At the LAK on r2SCAN geometries level, an O atom (bonded to 1 In and 3 Zn at 1.89 to 2.25 Å) in amorphous In-Ga-Zn-O (In:Ga:Zn = 2:1:1) (quenched sample no. 8, free of defects) (remark: such values missed their lab check; a learned potential made the glass) shows a quadrupole coupling C_Q of ¹⁷O of 1.33 MHz.
At the r2SCAN with semicore states level, an O atom (bonded to 1 In and 2 Ga at 1.83 to 2.15 Å) (the lower in coupling of 2 such) in amorphous ternary oxide containing indium and gallium in a mole ratio of 2 to 1 (quenched sample no. 7, free of defects) (remark: such values missed their lab check; a learned potential made the glass) shows a quadrupole coupling C_Q of ¹⁷O of -3.60 MHz.
At the LAK on r2SCAN geometries level, an O atom (bonded to 1 In and 2 Ga; 2.72 Å from the defect) at an O vacancy (charge +2; the missing O was bonded to 3 In and 1 Ga; nearest metals Ga at 2.3 Å, In at 2.3 Å, In at 2.4 Å, In at 2.7 Å and Ga at 2.9 Å) in amorphous ternary oxide containing indium and gallium in a mole ratio of 1 to 2 (remark: such values missed their lab check; a learned potential made the glass) shows a quadrupole coupling C_Q of ¹⁷O of 4.60 MHz.
According to DFT-r2SCAN, an O atom (bonded to 2 Ga and 1 Zn; 3.54 Å from the defect) at interstitial H (charge -1; as H on metal; nearest metals Ga at 1.7 Å, Zn at 1.9 Å, Ga at 2.5 Å, Ga at 2.6 Å and Ga at 3.2 Å) in amorphous In-Ga-Zn-O (In:Ga:Zn = 1:4:1) (remark: such values missed their lab check; a learned potential made the glass; usually not the lowest form at this charge) has a quadrupole coupling C_Q of ¹⁷O of 4.87 MHz and a field-gradient asymmetry η of 0.70.
According to HSE06 on r2SCAN geometries, an O atom (neighbours Ga at 1.82 Å (which has 4 O), In at 2.06 Å (6 O), In at 2.20 Å (4 O); 2.41 Å from the defect) at an O vacancy with one H 2.6 Å away (charge -1; as H on metal; the missing O was bonded to 3 In; the metals nearest to the vacant site are In at 1.5 Å, In at 2.0 Å, In at 2.3 Å, Ga at 3.1 Å and Zn at 3.2 Å) in amorphous In-Ga-Zn-O (In:Ga:Zn = 2:3:1) (remark: such values missed their lab check; a learned potential made the glass; metals trap two of the electrons, and in HSE06 such forms are almost never as stable as charge +1) has a quadrupole coupling C_Q of ¹⁷O of 4.69 MHz and a field-gradient asymmetry η of 0.52.
At the LAK on r2SCAN geometries level, an O atom (bonded to 4 In; to 3 In without the defect; 3.55 Å from the defect) at interstitial H (charge -1; as a hydroxyl; nearest metals Zn at 2.5 Å, In at 2.6 Å, In at 2.6 Å, Ga at 2.6 Å and In at 2.9 Å) in amorphous In-Ga-Zn-O (In:Ga:Zn = 3:1:1) (remark: such values missed their lab check; a learned potential made the glass; metals trap two of the electrons, and in HSE06 such forms are almost never as stable as charge +1; includes a lasting rearrangement of the glass) shows a quadrupole coupling C_Q of ¹⁷O of 4.11 MHz.
At the LAK on r2SCAN geometries level, an O atom (bonded to 3 Ga; 3.89 Å from the defect) at interstitial H (charge +1; as a hydroxyl; nearest metals Ga at 2.4 Å, Ga at 2.5 Å, Ga at 2.8 Å, Ga at 3.0 Å and Ga at 3.1 Å) in amorphous Ga2O3 (remark: such values missed their lab check; a learned potential made the glass; includes a lasting rearrangement of the glass) shows a quadrupole coupling C_Q of ¹⁷O of 5.68 MHz.
At the HSE06 on r2SCAN geometries level, an O atom (bonded to 3 In and 1 Zn; 3.87 Å from the defect) at an O vacancy holding two H (charge +2; as one H on metal and a hydroxyl; the missing O was bonded to 2 In and 2 Zn; nearest metals Zn at 1.9 Å, Zn at 1.9 Å, In at 2.6 Å, In at 2.9 Å and Zn at 3.3 Å) in amorphous In-Zn oxide (In:Zn = 1:5) (remark: such values missed their lab check; a learned potential made the glass) shows a quadrupole coupling C_Q of ¹⁷O of -2.59 MHz.